Computed values

Within r2SCAN+rVV10 shifted to the HSE06 gap, TlSrNbS4 in P2_1/m, No. 11 is found to have an onset of direct absorption at 1 per μm of 3.37 eV, a theoretical onset above band gap of 0.41 eV, an onset of direct absorption at 10 per μm of 3.42 eV, a direct absorption at 589 nm of 0.00 per μm and an efficiency of an ideal solar cell 0.5 μm thick by direct absorption of 1.7 %.

Mn2Co2Ir2AlSi in P-4m2, No. 115 was studied in r²SCAN, where its colour CIELAB (L*) equals 73, its colour CIELAB (a*) equals 1, its colour CIELAB (b*) equals -4 and its colour CIELAB (C*) equals 4.

Within r²SCAN, δ-NiIn is found to have a mean Bader charge (Ni) of -0.36 e and a mean Bader charge (In) of 0.36 e.

Within r²SCAN, Mo2Fe3Ni in P6_3/mmc, No. 194 is found to have an absorption of a small sphere in water (400 to 700 nm) of 9.9 μm²/μm³ and an absorption of a small sphere in water (700 to 1350 nm) of 3.1 μm²/μm³.

double perovskite Sr2DyNbO6 was studied in r²SCAN, where its shear modulus equals 78.7 GPa, its Young's modulus equals 201 GPa, its Poisson ratio equals 0.28, its density equals 6.21 g/cm³, its hydrostatic bulk modulus equals 150 GPa and its universal anisotropy index equals 0.12.

Tl2MnSnI6 in R3 was studied in HSE06, where its theoretical least direct gap equals 2.62 eV and its theoretical band gap with spin-orbit coupling equals 2.42 eV.

Zr2Fe3Ge in P63/mmc was studied in r²SCAN, where its shear modulus equals 90.3 GPa, its Young's modulus equals 222 GPa, its Poisson ratio equals 0.23, its density equals 7.75 g/cm³, its hydrostatic bulk modulus equals 135 GPa and its universal anisotropy index equals 0.25.

Within r²SCAN, Ba2AlH7 in C2/c, No. 15 is found to have a bulk modulus of 34 GPa.

NpZrO3 in Pmc21 was studied in r2SCAN+U, where its mean Bader basin volume (Np) equals 18.4 Å³, its mean Bader basin volume (Zr) equals 11.9 Å³ and its mean Bader basin volume (O) equals 12.3 Å³.

Within r²SCAN, Co2NiPt3 in Cmmm, No. 65 is found to have a sizes of spin moments (with spin-orbit coupling, Co) of 2.19 μB, a sizes of spin moments (with spin-orbit coupling, Ni) of 0.94 μB, a sizes of spin moments (with spin-orbit coupling, Pt) of 0.39 μB and a net spin moment (with spin-orbit coupling) of 6.13 μB per formula unit.

Within HSE06, NaZnGaF6 in P-31c, No. 163 is found to have a theoretical band gap of 7.52 eV.

YIr2GaSi in P4/nmm, No. 129 was studied in HSE06, where its theoretical band gap equals 0.00 eV.

Within r2SCAN + SOC, Cu4CrS4 in I-42m, No. 121 is found to have a magnetic anisotropy constant of 0.068 MJ/m³, a magnetic anisotropy energy of 0.064 meV per magnetic atom and a spin magnetisation of 0.15 T.

Within r2SCAN+U, β2-Na2UF6 is found to have a shear modulus of 21.3 GPa, a Young's modulus of 57.0 GPa, a Poisson ratio of 0.34, a density of 5.79 g/cm³, a hydrostatic bulk modulus of 58.4 GPa and a universal anisotropy index of 1.5. As measured, it has a density of 5.74 g/cm³ (β2, hexagonal, X-ray diffraction).

Within r²SCAN, Ba2Ru2As2N in C2/m, No. 12 is found to have an energy of formation of -0.81 eV per atom.

lithium gadolinium borate in P2_1/c, No. 14 was studied in r²SCAN, where its electron density of states mass equals 41 m_e, its effective density of conduction states at 300 K equals 6.5e+21 per cm³, its distance to the next conduction band of its spin equals 0.00 eV, its hole mass equals 2.6 m_e, its hole density of states mass equals 2.8 m_e and its effective density of valence states at 300 K equals 1.1e+20 per cm³.